Q: What does Boltzmann equation in PET-MAD, on a structure that the potential relaxed and DFT didn't, with Si's mass set to 74 give for kesterite Ag2ZnSiSe4 (temperature: 300, grain: 20, mass of: Si, mass: 74.0)?
A: The mean phonon thermal conductivity at room temperature from ML-potential Boltzmann transport with mass substitution on one element is 0.56 W/(m K), the largest principal value of the MLIP-BTE lattice thermal conductivity tensor at room temperature after mass substitution on one element is 0.60 W/(m K), the lowest directional κL at room temperature from the phonon Boltzmann transport equation using a machine-learning interatomic potential, with one element's mass modified is 0.49 W/(m K), the lattice thermal conductivity anisotropy ratio κ_max/κ_min at room temperature (BTE, machine-learned potential, one element's mass changed) is 1.21, the isotopically pure κ_lat at room temperature (orientational average, phonon BTE, machine-learned force field, mass substitution on one element) is 0.56 W/(m K) and the average phonon linewidth-to-frequency ratio at room temperature from the Boltzmann transport equation using a machine-learned potential with the mass of one element altered is 6.04 %.

Q: What does r2SCAN+DMFT at 600 K with a fixed double counting, paramagnetic, from the conductivity under 0.5 eV give for GdFe4Ga8 (I4/mmm)?
A: The ħω_p (DMFT, σ(ω) integrated from 0 to 0.5 eV) is 3.95 eV.

Task: estimate the r2SCAN result for an intermetallic Ti3Ni4Zn(0001) slab (R-3m, #166).
Answer: surface energy σ 1.83 J m-2

Q: What does Boltzmann equation in r2SCAN+rVV10 give for MgGa2Te4 (magnesium gallium telluride) (I-4, #82)?
A: The lattice thermal conductivity anisotropy ratio κ_max/κ_min at room temperature (BTE, r2SCAN) is 1.37, the r2SCAN BTE phonon thermal conductivity κph in the direction of poorest heat conduction at room temperature is 3.66 W/(m K), the mean phonon Γ/ω (r2SCAN+vdW, 300 K) is 0.9 % and the BTE-calculated mean phonon thermal conductivity κph at room temperature using the r²SCAN functional is 4.11 W/(m K).

Task: estimate the r2SCAN+rVV10 result for the (111) face of eta carbide (Fe2C).
Answer: electron work function 5.00 eV

Q: What does r2SCAN+rVV10 give for Sb2SeCl (R-3m, #166)?
A: The shear modulus of elasticity is 12 GPa and the E-modulus is 32 GPa.

Task: estimate the BSE on r2SCAN result for Li5NCl2 (R-3m).
Answer: X-ray linear dichroism (XLD) at the nitrogen K edge 3.98 Mb and BSE core-exciton binding energy of the first N K-edge peak 0.4 eV

Task: estimate the r2SCAN+rVV10 result for PrCrSe3 (praseodymium chromium selenide) (Pnma, #62) (remark: 4f levels left out).
Answer: computed band gap 0.30 eV

Task: estimate the optB86b-vdW result for PtS (platinum monosulfide) (R-3m, #166).
Answer: ρ 10.60 g cm⁻³, formation energy with respect to competing phases 138 meV/atom and total density of states (TDOS) at EF 0.55 per eV per atom
When PtS (tetragonal, P42/mmc) is measured, the density is 10.25 g/cm³ (298 K).

Q: What does r2SCAN give for Pd5Te6 (palladium telluride) (C2/m, #12)?
A: The shear modulus of elasticity is 18 GPa and the E-modulus is 50 GPa.

Q: What does r2SCAN give for half-Heusler ScNiSb?
A: The ρ is 6.67 g cm⁻³, the formation energy with respect to competing phases is -239 meV/atom and the cohesive energy is 4.73 eV per atom.

Task: estimate the linear response in r2SCAN result for Ti3AlO (titanium aluminum oxide) (Cmcm, #63).
Answer: e-ph coupling parameter λ from the r²SCAN meta-GGA 0.40

Q: What does r2SCAN+rVV10 give for Ag2BeSiS4 (Pc)?
A: The enthalpy of formation is -0.65 eV per atom.

Q: What does r2SCAN give for Zr3Tc2Zn (P-3m1)?
A: The shear modulus of elasticity is 64 GPa and the E-modulus is 169 GPa.

Task: estimate the an optimally tuned hybrid (PBE-based, with a spin-orbit correction) result for Te2O5 (tellurium pentoxide) (P2_1, #4).
Answer: computed lowest direct band gap minus fundamental band gap from the optimally tuned hybrid 0.24 eV

Task: estimate the r2SCAN result for intermetallic GdNbRu2 (Fm-3m, #225).
Answer: TD-DFT optical penetration depth δp at λ = 30.4 nm 11.6 nm, TD-DFT optical penetration depth δp at λ = 58.4 nm 9.9 nm, reflectance at a wavelength of 30.4 nm from time-dependent density functional theory 2.13 % and reflectance at a wavelength of 58.4 nm from time-dependent density functional theory 8.4 %